DFT results

RPBE+D3 gives ordered InSb₀.₅As₀.₅ [I-42d] (remark: doubtful: it includes the strain energy of another functional's geometry) an energy of mixing from InSb and InAs in the I-4m2 structure of -0.712 meV/atom.